Calculated properties

Task: estimate the HSE result for La2FeRuGe2 (space group P-4m2) (1 + 1 superlattice).
Answer: density of states within about 0.4 eV of the Fermi level 0.580 states/eV per atom, shear modulus (Hill average) 37.84 GPa, Young's modulus (Hill average) 95.56 GPa, highest zone-centre vibration of the computed cell 267.4 cm⁻¹, Poisson's ratio (Hill average) 0.263 and longitudinal speed of sound in a polycrystal 3.966 km/s

Q: What does r²SCAN give for BaSrCaMg (space group Pmm2) (3/3 SL)?
A: The density of states within about 0.4 eV of the Fermi level is 1.080 states/eV per atom.

Q: What does LDA give for WGe2 (tungsten digermanide) (space group I4/mmm)?
A: The density of states within about 0.4 eV of the Fermi level is 0.269 states/eV per atom.

Task: estimate the MS-PBEl result for WC-type molybdenum monocarbide.
Answer: density of states within about 0.4 eV of the Fermi level 0.221 states/eV per atom

Q: What does HSE give for ordered TiTa0.5Nb0.5 (space group P2_1/m) (2/2 SL)?
A: The density of states within about 0.4 eV of the Fermi level is 1.010 states/eV per atom.

Task: estimate the GGA-PBEsol result for Ni2BC (space group Amm2) (3/3 SL).
Answer: density of states within about 0.4 eV of the Fermi level 0.468 states/eV per atom

Task: estimate the MS-PBEl result for Mn2B (dimanganese boride) (space group I4/mcm) (remark: doubtful: the average over energy may be far from the value at the Fermi level itself, and can even change the other way).
Answer: density of states within about 0.4 eV of the Fermi level 0.936 states/eV per atom

Q: What does r²SCAN give for CoIr2PdSi2Ge2 (space group Pm) (1/1 SL)?
A: The density of states within about 0.4 eV of the Fermi level is 0.301 states/eV per atom.

Task: estimate the HSE result for ordered Zr2Se0.5S0.5 (space group C2/m).
Answer: density of states within about 0.4 eV of the Fermi level 0.394 states/eV per atom

Task: estimate the WC result for Ca4CdSnPb (space group R3m) (1/1 SL).
Answer: density of states within about 0.4 eV of the Fermi level 0.263 states/eV per atom

Q: What does LDA give for Sn (elemental tin) (space group P6/mmm)?
A: The density of states within about 0.4 eV of the Fermi level is 0.486 states/eV per atom.

Task: estimate the GGA-PBEsol result for HfTaSi (space group Pnma).
Answer: density of states within about 0.4 eV of the Fermi level 0.551 states/eV per atom

Task: estimate the rSCAN result for Ta6AlGa (space group Amm2) (1 + 1 superlattice).
Answer: density of states within about 0.4 eV of the Fermi level 0.521 states/eV per atom

Task: estimate the r²SCAN+rVV10 result for HfZrFeNi (space group Amm2).
Answer: density of states within about 0.4 eV of the Fermi level 0.811 states/eV per atom

Q: What does GGA-PBEsol give for TiNb2Mo3 (space group Cmmm)?
A: The density of states within about 0.4 eV of the Fermi level is 1.022 states/eV per atom.

Task: estimate the GGA-PBEsol result for NbVFe (space group Pmmn) (2/2 SL).
Answer: density of states within about 0.4 eV of the Fermi level 0.850 states/eV per atom, shear modulus (Hill average) 78.59 GPa, Young's modulus (Hill average) 211.0 GPa, Poisson's ratio (Hill average) 0.342, longitudinal speed of sound in a polycrystal 6.316 km/s and transverse speed of sound in a polycrystal 3.093 km/s

Q: What does r²SCAN+rVV10 give for MnFeIr4Co2 (space group Pmmm) (1 + 1 superlattice)?
A: The density of states within about 0.4 eV of the Fermi level is 1.055 states/eV per atom, the spin polarisation near the Fermi level is 8.64 % and the largest spin moment on one atom is 3.114 μB.

Task: estimate the r²SCAN result for Ni2Pd2Si (space group Cmmm) (1/1 SL).
Answer: density of states within about 0.4 eV of the Fermi level 0.706 states/eV per atom

Task: estimate the GGA-PBEsol result for Nb2Al3Pt3 (space group Pmmn) (2/2 SL).
Answer: density of states within about 0.4 eV of the Fermi level 0.654 states/eV per atom

Q: What does GGA-PBEsol give for WPtAl (space group P4/nmm)?
A: The density of states within about 0.4 eV of the Fermi level is 0.435 states/eV per atom.

Q: What does LDA give for RuInSn (space group P4/mbm) (1/1 SL)?
A: The density of states within about 0.4 eV of the Fermi level is 0.563 states/eV per atom.

Task: estimate the TPSS result for Ti4Sn2CP (space group P-3m1) (1/1 SL).
Answer: density of states within about 0.4 eV of the Fermi level 0.593 states/eV per atom

Task: estimate the BLYP result for CoIr2PdGe4 (space group Pm).
Answer: density of states within about 0.4 eV of the Fermi level 0.396 states/eV per atom

Q: What does r²SCAN-L give for BaMg2AuCd (space group I4mm)?
A: The density of states within about 0.4 eV of the Fermi level is 0.648 states/eV per atom.